Calculated properties

- protolytic elimination of HF from Rh(CH3O)F5 + CH3OH to form Rh(CH3O)2F4 in the gas phase: r2SCAN-D4//ωB97X-D3(BJ) (remark: the same calculation in ωB97M-V missed its lab check on activation energies; spin-contaminated; a ground state's spin is unsure) activation enthalpy at 298 K (from separated reactants, quartet path) 23.7 kJ/mol